[revTPSS] Zr-V-W compound ZrV4W [F-43m], neutral Zr antisite on the W site (Zr_W), 24 atoms/cell: N(E) within ~0.4 eV of E_F = 1.360 states/eV per atom
[r2SCAN] Ni2CuAl4 [R-3m], (10-11) surface, 10.4 Å film: average nearest-neighbour interatomic distance = 2.397 Å, film thickness (nucleus to nucleus) = 9.535 Å, separation of the closest pair of atoms = 2.291 Å
[r2SCAN] Co-Cu-Al compound CoCuAl2 [Fm-3m], Zn-for-Cu substitution (ZnCu), 1 out of 8: N(E) within ~0.4 eV of E_F = 0.499 states/eV per atom
[MACE-MPA-0 (machine-learned potential)] Hf-Ta-Al compound HfTa2Al2 [P4/mbm]: G_VRH = 81.09 GPa, VRH Young's modulus = 211.5 GPa, c11 = 284.3 GPa, c12 = 89.32 GPa, c13 = 160.9 GPa, c33 = 227.0 GPa